crystal, space group, functional, bulk modulus [GPa]
Bi₇CrSb₂₄S₄₈, P1, r2SCAN+rVV10, 27